Task: estimate the HSE06 result for a carbon dopant on an oxygen site in o-HfO$_2$ [Pca2$_1$, no. 29] (site 4a, local environment Hf: 4, O: 3, mean bond length at the site 2.33 Å) (remark: this charge state isn't settled).
Answer: distance between C and its nearest neighbor O in the +6 charge state 1.37 Å, carbon displacement from the lattice site in the +6 charge state 1.87 Å, distance between C and its nearest neighbor O in the +4 charge state 1.41 Å, carbon displacement from the lattice site in the +4 charge state 1.42 Å, distance between C and its nearest neighbor O in the +3 charge state 1.39 Å and carbon displacement from the lattice site in the +3 charge state 1.53 Å

Task: estimate the transition-state theory on rev-vdW-DF2//r2SCAN+rVV10 result for the reaction HfCl4 → HfCl3* + Cl* on model native oxide of Mo: a-MoO$_3$, 4.1 OH nm⁻² (1.46 nm² supercell, gas pressure 10 Pa) (remark: this method missed its lab check on sticking probabilities; an upper limit; from a constrained structure, not a true saddle; one patch of a glass that a learned potential made; other bonds change too; the product can fall back, so it assumes a further step that takes 1 s; with estimated vibrations).
Answer: base-10 logarithm of the per-site net rate in s⁻¹ at 150 °C, assuming no competing reactions -4.6, base-10 logarithm of the per-site net rate in s⁻¹ at 250 °C, assuming no competing reactions -6.4, base-10 logarithm of the per-site net rate in s⁻¹ at 350 °C, assuming no competing reactions -7.6 and base-10 logarithm of the per-site net rate in s⁻¹ at 450 °C, assuming no competing reactions -8.4

Task: estimate the r2SCAN+rVV10//rev-vdW-DF2 result for W(CH3C(CH2)(CH3)N)((CH3)3CN) adsorbed on W(110) (remark: the same calculation in rev-vdW-DF2 missed its lab check; a ligand is bound by another atom than usual).
Answer: reaction energy to form it from solid tungsten and gaseous CH$_4$, NH$_3$ and H$_2$ 3.57 eV

Q: What does HSE06 give for Sn on As's site in zinc-blende GaAs [F-43m] (in its lowest form at each charge)?
A: The lowest eigenvalue of the elastic dipole tensor in charge state 0 (positive for lattice expansion) is 2.1 eV, the median of the three elastic dipole tensor eigenvalues for the defect with charge 0 (positive when the crystal tends to expand) is 7.8 eV and the maximum eigenvalue of the elastic dipole tensor P$_{ij}$ for q = 0 (positive = expansive) is 7.8 eV.

Q: What does r2SCAN+rVV10//rev-vdW-DF2 give for Zn(C2H5)* + RuF5* → Zn(C2H5)F* + RuF4* on Ru(0001) (remark: the same calculation in rev-vdW-DF2 missed its lab check; further bonds break past the saddle)?
A: The activation barrier from reactants adsorbed at infinite separation is 0.06 eV.

Q: What does B3LYP-D4/C-PCM with no outer waters give for aqueous [Ni(H2PO2)(H2O)5]⁺ (octahedral, triplet, ligand bound by 1 O; ligand, in any protonation state: hypophosphite)?
A: The O–H distance for the bond involving the most positive hydrogen atom is 0.971 Å, the zero-point vibrational energy (ZPVE) is 399.1 kJ mol⁻¹ and the number of atoms directly bonded to the nickel atom is 6.

Task: estimate the r2SCAN+rVV10 result for zinc blende Al0.83Sc0.17N with Gd on 2.08% of the cation sites (stress-free, one quasi-random Al39Sc8GdN48 cell).
Answer: ECN of N 3.9 and average bond length of N 1.924 Å

Task: estimate the B2GP-PLYP-D3(BJ)//ωB97X-D3(BJ) result for the gas-phase dissociative ionization e⁻ + HCOOMe → CH2OCHO⁺ + H + 2 e⁻ (parent molecule: methyl formate) (remark: this method's mean absolute error is over its lab check's limit).
Answer: thermodynamic threshold (T = 0 K) 11.91 eV

Task: estimate the ωB97M-V//ωB97X-D3(BJ) result for the gas-phase dissociative ionization e⁻ + SiH(NMe2) → Si(NMe2) + H⁺ + 2 e⁻ (remark: not checked against measurements).
Answer: thermodynamic threshold (T = 0 K) 16.71 eV

Q: What does r2SCAN+rVV10 give for a pseudomorphic Os film on Pt(100)?
A: The lattice mismatch strain of the film against fcc (100) at the same volume per atom (positive if the film is stretched) is 2.8 %.

Q: What does HSE06 on r2SCAN geometries give for an O atom (bonded to 2 In, 1 Ga and 1 Zn; 3.71 Å from the defect) at an O vacancy (charge 0; the missing O was bonded to 3 In and 1 Ga; nearest metals Ga at 1.4 Å, In at 1.8 Å, In at 2.3 Å, In at 2.9 Å and Ga at 3.7 Å) in amorphous multicomponent oxide with In, Ga and Zn cations in a mole ratio of 3:2:1 (remark: such values missed their lab check; a learned potential made the glass; the structure isn't a minimum in HSE06)?
A: The C_Q(¹⁷O) is -2.57 MHz.

Q: What does transition-state theory on r2SCAN+rVV10 with PBEsol's prefactor give for a single Rh adatom at an A step (with a square microfacet) of Rh(111) (remark: this method missed its lab check on barriers; the slab's magnetism may be an artefact; only a scale, as the barrier is under 3 kT)?
A: The terrace hopping rate per path at 400 °C is 1.4e+11 s⁻¹.

Q: What does r2SCAN+rVV10 give for an unsupported 8-cation-layer ZrO$_2$ (112) slab cleaved from the tetragonal P42/nmc phase (hkl in the 3.6 × 3.6 × 5.2 Å cell setting, NH-for-O substitution at 3 per 37 Å² on each face) (remark: not checked against measurements)?
A: The average Bader charge on the cations of cation plane 1, counting inwards from the surface (mean of the two sides) is 2.54 e, the average Bader charge on the cations of cation plane 2, counting inwards from the surface (mean of the two sides) is 2.61 e, the average Bader charge on the cations of cation plane 3, counting inwards from the surface (mean of the two sides) is 2.67 e and the average Bader charge on the cations of cation plane 4, counting inwards from the surface (mean of the two sides) is 2.69 e.

Task: estimate the r2SCAN result for Mg-substituted polar orthorhombic ZrO$_2$ with Mg on 3.12% of cation sites and 1.56% of the O sites vacant to compensate it ((001) film, -1% biaxial strain, Zr$_{31}$MgO$_{63}$ SQS cell, single domain, axis 1 = long axis, axis 3 ∥ P (fluorite reference)) (remark: not checked against measurements).
Answer: elastic stiffness C$_{44}$ 82 GPa, elastic stiffness C$_{55}$ 81 GPa and elastic stiffness C$_{66}$ 120 GPa

Task: estimate the r2SCAN+rVV10 result for interstitial Cr in α-GeSe [Pnma].
Answer: Q$_{Bader}$(Cr), q = +2 0.97 e, Q$_{Bader}$(Cr), q = +1 0.87 e and Q$_{Bader}$(Cr), q = 0 0.88 e

Q: What does LAK on r2SCAN geometries give for an O atom (bonded to 4 In at 2.15 to 2.21 Å) in a-InGaZnO$_4$ model prepared by cooling at 270 K/ps (quenched sample no. 8, free of defects) (remark: such values missed their lab check; a learned potential made the glass)?
A: The C_Q(¹⁷O) is -1.61 MHz.